First-principles data

Formula; Symmetry; Theory; Cell volume per atom [A^3/atom]
hexagonal Zr6RuSi2; P-62m; DFT-r2SCAN; 20